DFT-r2SCAN gives AgAl3La12 (space group P4/mmm) a reflectivity at 450 nm of 68 %, a reflectivity at 550 nm of 72 %, a reflectivity at 633 nm of 70 % and a reflectivity at 650 nm of 70 %. DFT-r2SCAN gives Ca5Ge3O11 (space group P-1) an effective electron mass at 37° to the a* axis of 0.46 m₀, an electron m* at 12° relative to the c axis of 0.50 m₀ and an electron effective mass me* (40° off the b-axis) of 0.51 m₀. r2SCAN shifted to the HSE06 gap gives O12P3Sn2Tl (space group R-3c) a direct optical absorption onset E_onset at 1 μm⁻¹ of 5.58 eV, a calculated absorption onset energy minus bandgap of 0.54 eV, a direct optical absorption onset E_onset at 10 μm⁻¹ of 6.49 eV, a direct optical absorption coefficient α at λ = 589 nm of 0.00 per μm and an ideal PCE at 0.5 μm absorber thickness (direct transitions only) of 0.0 %. DFT-r2SCAN gives V7W6 (space group R-3m) a volume of 14.5 Å3/atom.